DFT results

LaB in R-3m by r2SCAN+rVV10 => volume per atom 19.9 Å³ per atom
NaCr(SeO3)2 in P3, no. 143 by r2SCAN+U => shear modulus μ 28.5 GPa, modulus of elasticity in tension 69.8 GPa